compound	symmetry	system	method	formation energy [eV/atom]
LaVSe3	Cmcm	-	PBE	-1.20
Li3P	Fm-3m	-	LAK	-0.71
NaSiAsO5	C2/c	-	r2SCAN	-2.10
TlAl2AsO6	C2/m	-	r²SCAN+rVV10	-2.27
TlPO4	I-4	-	r2SCAN	-1.68
TlPbCl3	R3c	-	HSEsol	-1.14
LaMn2SiN	Cmcm	-	r2SCAN	-0.88
TiVRu2	Fm-3m	-	PBEsol	-0.47
MnSc2S4	Fd-3m	-	PBE	-1.56
Ga2GeTe	I-42d	-	PBE	-0.20
LiCdI3	P3m1	-	vdW-DF3-opt2	-0.79
2H-CuCoO2	-	spin-restricted	r²SCAN+U	-1.05